Experimentally, HfSiO4 (amorphous) has a band gap of 6.0 eV. revPBE gives HfSiO4 [P2] a theoretical electronic band gap of 5.02 eV. PW91 gives a (1 1 0)-oriented surface of Li2CaSi [P4/mmm] (5.0 Å thick film) (remark: doubtful) a density of states N(E) averaged over approximately E_F ± 0.2 eV of 0.585 states/eV per atom.